First-principles data

formula & symmetry & case & functional & remark & result \\
\hline
Hf$_3$C$_2$N & No. 164 & neutral nitrogen-on-carbon antisite defect, 54-site supercell & r²SCAN & - & average DOS within approximately ±0.4 eV of the Fermi level 0.158 states/eV per atom \\
HfNi$_2$Si$_2$ & No. 139 & substitutional copper impurity at the nickel site, doped with 10% copper & r2SCAN+rVV10 & - & average DOS within approximately ±0.4 eV of the Fermi level 0.472 states/eV per atom \\
Cu$_6$SnO$_8$ & No. 225 & - & r2SCAN+SOC & - & average DOS within approximately ±0.4 eV of the Fermi level 0.431 states/eV per atom \\
UFeGa & No. 189 & - & PBEsol & - & average DOS within approximately ±0.4 eV of the Fermi level 1.694 states/eV per atom; spin polarization near the Fermi level 17.49 %; largest on-site spin moment 0.524 μB \\
Nb$_5$Ga$_2$Sb & No. 140 & neutral antimony monovacancy, 32-site supercell & PBEsol & - & average DOS within approximately ±0.4 eV of the Fermi level 0.605 states/eV per atom \\
BaAuZn$_2$Ge & No. 107 & substitutional indium impurity at the gold site, on 1 of 5 sublattice sites & PBEsol & - & average DOS within approximately ±0.4 eV of the Fermi level 0.377 states/eV per atom \\
SnNi3S2Se2 & C2 & neutral S-on-Sn antisite, 32-atom cell & HSE06 & - & average DOS within approximately ±0.4 eV of the Fermi level 0.499 states/eV per atom \\
Ca$_5$GaGe$_2$ & No. 140 & - & vdW-DF-cx & doubtful: the average over energy may be far from the value at the Fermi level itself, and can even change the other way & average DOS within approximately ±0.4 eV of the Fermi level 0.628 states/eV per atom \\
Hf$_3$TiZr$_8$N$_4$ & No. 12 & - & optB88-vdW & - & average DOS within approximately ±0.4 eV of the Fermi level 0.662 states/eV per atom \\
CaLa$_3$Pt$_2$ & No. 26 & - & optB88-vdW & - & average DOS within approximately ±0.4 eV of the Fermi level 1.009 states/eV per atom \\
In$_2$PSb & No. 2 & substitutional arsenic impurity at the phosphorus site (6-fold site), on 1 of 9 sublattice sites & PBEsol & - & average DOS within approximately ±0.4 eV of the Fermi level 0.331 states/eV per atom \\
W$_5$Mo$_7$ & No. 12 & - & r²SCAN & doubtful & average DOS within approximately ±0.4 eV of the Fermi level 0.503 states/eV per atom \\
Ag2Cu5Al5 & P3m1 & - & r²SCAN & - & average DOS within approximately ±0.4 eV of the Fermi level 0.308 states/eV per atom \\
Ti8Ta8C15N & Fmm2 & - & vdW-DF3-opt2 & - & average DOS within approximately ±0.4 eV of the Fermi level 0.288 states/eV per atom \\
Y$_2$RuCoSi$_2$ & No. 115 & neutral yttrium monovacancy, 24-site supercell & HISS & - & average DOS within approximately ±0.4 eV of the Fermi level 0.368 states/eV per atom \\
BaCaIrGa & No. 160 & neutral gallium-on-iridium antisite defect, 28-site supercell & HSE06 & - & average DOS within approximately ±0.4 eV of the Fermi level 0.631 states/eV per atom \\
Ru2B3 & P63/mmc & Ta substituting for Ru, 1 in 16 & PBEsol & - & average DOS within approximately ±0.4 eV of the Fermi level 0.236 states/eV per atom \\
PdAu$_{12}$Ag$_3$ & No. 123 & - & rMGGAC & - & average DOS within approximately ±0.4 eV of the Fermi level 0.289 states/eV per atom \\
SiC & Cm & P substituting for Si (site 7 of 7), 14.3% P & HISS & - & average DOS within approximately ±0.4 eV of the Fermi level 0.052 states/eV per atom \\
Sn$_2$Te$_3$ & No. 166 & - & optB88-vdW & - & average DOS within approximately ±0.4 eV of the Fermi level 0.499 states/eV per atom \\
Ta$_3$Nb$_{13}$ & No. 38 & neutral niobium-on-tantalum antisite defect (next to 6 Nb and 2 Ta), 32-site supercell & HSE06 & - & average DOS within approximately ±0.4 eV of the Fermi level 1.155 states/eV per atom \\
Y$_8$As$_4$P$_3$S & No. 166 & substitutional selenium impurity at the phosphorus site, on 1 of 6 sublattice sites & PBEsol & - & average DOS within approximately ±0.4 eV of the Fermi level 0.198 states/eV per atom \\
Hf$_6$CN$_5$ & No. 148 & substitutional arsenic impurity at the nitrogen site (site 1 of 3), on 1 of 20 sublattice sites & HSE06 & - & average DOS within approximately ±0.4 eV of the Fermi level 0.167 states/eV per atom \\
Pt$_6$AuSn & No. 123 & - & r2SCAN+SOC & - & average DOS within approximately ±0.4 eV of the Fermi level 0.817 states/eV per atom \\